Computed values

## H:Si(001)-2×1, band of the Si-H stretch of SiH bonded to three Si (2 modes per cell) at the reacting site before the step BH3(g) + H* → BH2* + H2(g) (at a surface Si atom), 2.4 nm² supercell
rev-vdW-DF2 results
mean length of the stretching bonds: 1.505 Å

## amorphous SiO2 surface with 4.1 OH groups per nm², band of the C-H stretch of CH3 bonded to N (the higher in wavenumber of 2 such; 3 modes per cell) at the reacting site after the step O-H* + SiMe2(NMe2)2 → O-SiMe(NMe2)2* + CH4, 1.5 nm² supercell
r2SCAN+rVV10 results
remark: one small patch, and a learned potential made the glass; the product may have lower forms
mean length of the stretching bonds: 1.095 Å
Cartesian force constant between the bond's two atoms (along the bond): 29.2 eV/Å²